Task: estimate the DFT (r2SCAN) result for polar Pca2₁ orthorhombic HfO2 (ε_biax = +3%, (111) film, monodomain, axes: 1 long, 3 along P (P = 0 in fluorite)) (remark: not checked against measurements).
Answer: stiffness coefficient C44 83 GPa, stiffness coefficient C55 33 GPa and stiffness coefficient C66 98 GPa